Simulation summary

[vdW-DF3-opt1] Si (Ia-3), +2.4% uniaxial strain along [111]: E_strain = 5.047 meV atom⁻¹, σ_uniaxial (tensile > 0) = 3.696 GPa
[GW (G0W0 from HSE06)] AlAs3Ga3P (R3m): theoretical energy band gap = 2.05 eV
[DFT (LDA)] CaCdO2 (Pnma) (remark: doubtful: it includes the strain energy of another functional's geometry): formation energy per atom = -2.21 eV/atom
[PET-OMat-S (machine-learned potential)] F6NiZr (Fm-3m), +0.75% biaxial strain in the (001) plane (remark: without LO-TO splitting): ω_max(Γ) = 644 1/cm
[DFT-HSE06] Ge2SnSi5 (Cm): formation energy per atom = 0.17 eV/atom
[HSE12s] Li2O (P4_2/mnm), +0.75% uniaxial strain along [100]: theoretical minimum vertical band gap = 5.489 eV
[vdW-DF3-opt1] AuO6ScSr2 (Fm-3m) (remark: doubtful): conduction-band effective mass = 0.51 m0
[HSEsol] Hf3Te2 (I4/mmm): density of states within about 0.2 eV of the Fermi energy = 0.305 states/eV per atom
[HSE06+D3(BJ)] HfPtTe6Zr (P3m1): theoretical energy band gap = 0.00 eV
[DFT-PBEsol] Mg2AlGeP (P21/m): formation energy per atom = -0.31 eV/atom
[DFT-HSE06] Cs2BaPtO4 (I-4m2) (remark: without LO-TO splitting): ω_max(Γ) = 719 1/cm
[DFT-r2SCAN] AlIn4P4Sb (R3m) (remark: without LO-TO splitting): ω_max(Γ) = 432 1/cm